Computed values

gallium phosphide (GaP), Cd-Mg pair (Cd(Ga)–Mg(Ga)), charge -1, spin 1/2, about Cs symmetry, nucleus: P with 2 Ga at 2.30 to 2.31 Å, 1 Mg at 2.49 Å and 1 Cd at 2.52 Å, with the most spin by DFT-HSE06 (remark: the isotropic part lacks core polarization) => isotropic component of the phosphorus-31 hyperfine tensor 64.9 MHz, axial hyperfine parameter b of phosphorus-31 (with A∥ = a + 2b) 131 MHz
zinc-blende InP (F-43m), P on In's site next to a vacancy of In, charge 0, spin 1/2, about Cs symmetry, nucleus: P with 3 In at 2.55 to 2.56 Å, with the most spin by PBEsol on HSE06 geometries (remark: a lower, rearranged state exists; the isotropic part lacks core polarization; in a test radical the isotropic part was over 25% off the all-electron value) => isotropic component of the phosphorus-31 hyperfine tensor 231 MHz, axial hyperfine parameter b of phosphorus-31 (with A∥ = a + 2b) 183 MHz